Calculated properties

crystal; case; theory; remark; out-of-plane IR intensity per cell [km/mol]
otherwise H-covered Si(001)-2×1; "band of the antisymmetric stretch of H bonded to B and Si (mixed with the symmetric stretch of H bonded to B and Si; one mode per cell) at the reacting site after the step B2H6(g) → BH3* + BH3(g) (at the two atoms of one dimer (bare Si and bare Si)), 2.4 nm² cell"; r2SCAN+rVV10; "not checked against measurements; this method's intensities are noisy on Si and Ge, and weak ones by twofold or more; the product may have lower forms"; 1.4